## Ca-Cu-Al compound CaCuAl₆ in P4/mmm, no. 123
LAK results
formation energy: -0.2 eV/atom

## yttrium scandium zirconium phosphide Y₂ScZrP₄ in P2/m, no. 10
PET-OMAD-S (machine-learned potential) results
formation energy: -1.6 eV/atom

## Mg-Ga-Sn compound Mg₅GaSn in P4/mmm, no. 123
AM05 results
formation energy: -0.1 eV/atom

## La₃As₂O in Immm, no. 71
DFT-LDA results
remark: doubtful: it includes the strain energy of another functional's geometry
formation energy: -1.9 eV/atom

## lanthanum copper telluride LaCuTe in P6̄m2, no. 187
SG4 results
formation energy: -0.8 eV/atom

## Cs₃RbCa₄As₂Sb₂ in I4mm, no. 107
vdW-DF2 results
formation energy: -0.9 eV/atom

## magnesium gallium nitride Mg₆Ga₂N in Fm3̄m, no. 225
r2SCAN meta-GGA results
formation energy: -0.3 eV/atom

## Li₃SbSe₂S₂ in Fmm2, no. 42
vdW-DF3-opt2 results
formation energy: -0.9 eV/atom

## manganese zirconium fluoride MnZrF₆ in R3̄, no. 148
DFT-LDA results
remark: doubtful: it includes the strain energy of another functional's geometry
formation energy: -3.4 eV/atom

## copper tantalum nitride CuTaN₂ in R3̄m, no. 166
DFT-LDA results
remark: doubtful: it includes the strain energy of another functional's geometry
formation energy: -0.6 eV/atom

## Sr3P2 in P-3m1
vdW-DF3-opt2 results
formation energy: -1.1 eV/atom
expt.: Sr3P2 (phase not stated): formation enthalpy = -152 kcal/mol (298 K)

## La-Zn-Ga-Al compound LaZn₂GaAl in Imm2, no. 44
HSE06 hybrid DFT results
remark: doubtful: it includes the strain energy of another functional's geometry
formation energy: -0.5 eV/atom

## Sc2Hf2O5Se2 in I4/mmm
vdW-DF-C09 results
remark: doubtful: it includes the strain energy of another functional's geometry
formation energy: -3.1 eV/atom

## Ga5PSb4 in Imm2
GGA-PBEsol results
formation energy: -0.1 eV/atom

## Ru2SiGe3 in P3m1
optPBE-vdW results
formation energy: 0.2 eV/atom

## Cs2ZnCl2Br2 in I4/mmm
WC results
formation energy: -1.7 eV/atom